First-principles data

crystal  space group  system  theory  remark  energy of formation [eV]
Pb₂AsI  R3m, #160  neutral As on the Pb site (3-fold site), 28-atom host supercell, chemical potentials taken from the elemental phases  PBEsol  -  1.10
YScPd  P31m, #157  neutral missing Pd atom (9-fold site), 27-atom host supercell, chemical potentials taken from the elemental phases  OFR2  doubtful: it includes the strain energy of another functional's geometry  3.22
Mo₃VTe₈  P6̄m2, #187  neutral missing Te atom (site 3 of 4), 36-atom host supercell, chemical potentials taken from the elemental phases  r2SCAN  doubtful: it includes the strain energy of another functional's geometry  1.78
In₅AlAs₄Sb₂  P1, #1  neutral As on the In site (site 1 of 5), 24-atom host supercell, chemical potentials taken from the elemental phases  r2SCAN  -  1.92